Task: estimate the MACE-MPA-0 (machine-learned potential) result for galena (PbS) [Fm-3m].
Answer: E_form -0.54 eV/atom
In the lab, PbS (Fm-3m) shows a formation enthalpy of -23.5 kcal/mol (298 K).

Task: estimate the optB88-vdW result for cubic Cs2HfCl6 [Fm-3m] (remark: doubtful: it includes the strain energy of another functional's geometry).
Answer: E_form -2.35 eV/atom

Q: What does DFT-PBE give for scheelite LuVO4?
A: The E_form is -3.02 eV/atom.

Q: What does DFT (LDA) give for monoclinic Ga4SSe3 [Cm] (remark: doubtful: it includes the strain energy of another functional's geometry)?
A: The E_form is -0.59 eV/atom.